First-principles data

As2O4Zn (space group P21/c) by r2SCAN+rVV10 and r2SCAN -> electron Fröhlich coupling constant 2.39, conduction-band polaron binding energy 138 meV, effective mass of the electron polaron 1.8 m0